Computed values

At the DFT-r2SCAN level, an O atom (bonded to 1 In and 2 Ga; 3.40 Å from the defect) at interstitial H (charge +1; as a hydroxyl; nearest metals In at 2.3 Å, Ga at 2.4 Å, In at 2.5 Å, Ga at 2.6 Å and Ga at 2.9 Å) in InGaZnO₄ (amorphous) (remark: not checked against measurements; a learned potential made the glass; without the cell's charged background, about 0.2 eV higher per unit of positive charge; with the core hole its sign may differ) shows an initial-state O 1s binding-energy shift (relative to its element's mean in the defect-free film) of 0.46 eV and an initial-state O 1s binding-energy shift (relative to the same atom without the defect) of 0.22 eV.